glassy InGaZnO₄, Ga atom (bonded to 4 O; 2.70 Å from the defect) at interstitial H (charge -1; as a hydroxyl; nearest metals Zn at 2.5 Å, Zn at 2.5 Å, Ga at 2.7 Å, In at 2.9 Å and Ga at 3.0 Å) / r2SCAN (remark: such values missed their lab check; a learned potential made the glass; it may ionize in a larger cell; metals trap two of the electrons, and in HSE06 such forms are almost never as stable as charge +1) / ⁷¹Ga NMR quadrupolar coupling parameter C_Q 10.4 MHz / electric field gradient asymmetry parameter 0.56
glassy Ga₂O₃, Ga atom (bonded to 5 O at 1.92 to 1.99 Å), defect-free, quenched sample 3 / HSE06 on r2SCAN geometries (remark: such values missed their lab check; a learned potential made the glass) / ⁷¹Ga NMR quadrupolar coupling parameter C_Q 21.3 MHz
amorphous In-Ga oxide (In:Ga = 1:5), Ga atom (bonded to 4 O at 1.79 to 1.89 Å), defect-free, quenched sample 2 / r2SCAN with semicore states (remark: such values missed their lab check; a learned potential made the glass) / ⁷¹Ga NMR quadrupolar coupling parameter C_Q -23.4 MHz
amorphous In-Ga-Zn-O (In:Ga:Zn = 1:2:1), Ga atom (bonded to 4 O at 1.84 to 1.89 Å), defect-free, quenched sample 2 / r2SCAN with semicore states (remark: such values missed their lab check; a learned potential made the glass) / ⁷¹Ga NMR quadrupolar coupling parameter C_Q 14.7 MHz